Calculated properties

Calculations on orthorhombic Ba2 In1 P2 (Cmc2₁) with HSE06 yield a calculated band-gap energy of 0.00 eV.
Calculations on tetragonal magnesium thiogallate (P-42m) with HSE06 yield a calculated band-gap energy of 3.25 eV.
Calculations on monoclinic Ce1 Ni1 Se3 Tl1 (P2₁/m) with HSE06 yield a calculated band-gap energy of 0.00 eV.
Calculations on monoclinic Br5 Fe1 K1 Sr1 (C2/c) with HSE06 yield a calculated band-gap energy of 3.63 eV.
Calculations on tetragonal Al1 Sc5 (P4/mmm) with r²SCAN yield a calculated band-gap energy of 0.00 eV.
With HSE06, we obtain for rhombohedral Cd1 Cl1 F1 (R-3m) a calculated band-gap energy of 4.57 eV.
Calculations on triclinic C₁₃H₁₀N₂O₆ (P-1) with HSE06 yield a calculated band-gap energy of 3.19 eV.
With HSE06, we obtain for rhombohedral Al2 As2 Ca1 (R-3m) a calculated band-gap energy of 0.74 eV.
With r2SCAN+rVV10, we obtain for Ca2PbSe3 (Immm) a calculated band-gap energy of 2.27 eV.
With r²SCAN, we obtain for rhombohedral Mg4 Pd1 Pt3 (R-3m) a calculated band-gap energy of 0.00 eV.
With HSE06, we obtain for Ba4CrPa3O12 (Im-3m) a calculated band-gap energy of 0.22 eV.
With HSE06, we obtain for monoclinic Ca2 Li3 Mo1 O6 (C2/m) a calculated band-gap energy of 1.84 eV.
With HSE06, we obtain for monoclinic Br8 Fe2 Y1 (Cm) a calculated band-gap energy of 1.70 eV.
Calculations on tetragonal Al2 Mg1 Ru2 (P4/mbm) with r²SCAN yield a calculated band-gap energy of 0.00 eV.
With r2SCAN+U, we obtain for monoclinic lithium molybdate(IV) (C2/m) a calculated band-gap energy of 1.42 eV.
With r²SCAN, we obtain for orthorhombic Cu1 Ga2 La1 Pd2 (Cmmm) a calculated band-gap energy of 0.00 eV.